compound  space group  theory  minimum scandium–gallium bond distance d_min [Å]  minimum scandium–manganese bond distance d_min [Å]
Sc4MnGa3 intermetallic  R-3m, rhombohedral  r²SCAN  2.83  2.92